Calculated properties

gaseous CuFCl⁺, triplet, cation of: chlorofluorocopper by ωB97X-D3(BJ) (remark: a ground state's spin is unsure) => R_Cu–F 1.687 Å, R_Cu–Cl 2.246 Å, ∠Cl–Cu–F 180 degrees
gaseous CuFCl, name: chlorofluorocopper by ωB97X-D3(BJ) => R_Cu–F 1.731 Å, R_Cu–Cl 2.086 Å, ∠Cl–Cu–F 180 degrees